Computed values

Calculations on the (001) face of sodium lutetium oxide (NaLuO2) (space group I41/amd) (film thickness 10.1 Å) with WC (remark: doubtful: it includes the strain energy of another functional's geometry) yield a surface energy σ of 0.96 J/m2.
Calculations on the (010) face of lead tin sulfide (Pb3Sn2S5) (space group C2/m) (film thickness 6.3 Å) with PBEsol yield a workfunction of 3.94 eV.
Calculations on the (001) face of SnSi2O6 (space group C2/c) (film thickness 7.7 Å) with PBE yield a workfunction of 7.43 eV.
Calculations on a neutral missing O atom in cesium aluminate (CsAlO2) (space group Fd-3m) (32-site supercell) with HSE06@PBE yield a theoretical largest gap near EF of 3.801 eV and a theoretical HOMO-LUMO gap of 3.801 eV.
With HSE06, we obtain for a 2D slab of CrGaS2Br2 (space group Pmm2) (thickness of 2 layers) (remark: doubtful) a VBM depth below vacuum of 6.71 eV.
With SevenNet-0 (machine-learned potential), we obtain for a F-for-C substitution (site 3 of 4) in zirconium tantalum carbide (Zr2Ta5C7) (space group C2/m) (1/21 substitution) a substitution energy E_sub of -1.52 eV.
With PBE, we obtain for the (010) face of platinum nickel germanide (PtNiGe2) (space group Pmc21) (film thickness 18.2 Å) a surface energy σ of 1.55 J/m2.
With LDA, we obtain for a neutral missing Se atom (site 2 of 4) in titanium tin selenide (TiSnSe4) (space group P3m1) (vs. pure elements, 24 atoms/cell) (remark: doubtful: it includes the strain energy of another functional's geometry) a defect formation energy of 1.28 eV.
With MACE-MPA-0 (machine-learned potential), we obtain for SrPbSi2O6 (space group P4/mmm) an enthalpy of formation of -2.38 eV atom⁻¹.
Calculations on the (11-20) face of thallium antimony telluride (TlSbTe2) (space group R-3m) (film thickness 11.2 Å) with HSE06 yield a theoretical E_gap of 0.34 eV.
With rev-vdW-DF2, we obtain for a Zr-for-Sc substitution in Sc2Ge2S5 (space group P-3m1) (1/8 substitution) an a-axis lattice constant of 3.762 angstrom, a c of 15.18 angstrom, an avg. dopant–NN distance (6 neighbors) of 2.617 angstrom and a ΔV_atom/V_atom of 0.013 %.
With HSE03, we obtain for a 2D slab of BiSbTe3 (space group C2/m) (thickness of 2 layers) an electron affinity (EA) of 4.35 eV.
Calculations on Mg3CdMnZnO6 (space group Cm) with PBEsol yield an enthalpy of formation of -1.97 eV atom⁻¹.
Calculations on a neutral O vacancy (next to 2 Ce and 2 Th) in Th2CeO6 (space group Immm) (36-atom cell) with r²SCAN+D3(BJ)-ATM yield a total magnetic moment per cell of 2 μ_B and a largest local spin magnetic moment μ_spin of 0.540 μ_B.
With PBE, we obtain for ordered In0.5Ga0.5P0.25As0.75 (space group Pmm2) an a-axis lattice constant of 4.162 angstrom, a cell length b of 4.182 angstrom and a c of 11.87 angstrom.
With PBE0@PBE, we obtain for the (110) surface of SrCO3 (space group Pnma) (8.4 Å film) a theoretical E_gap of 5.58 eV.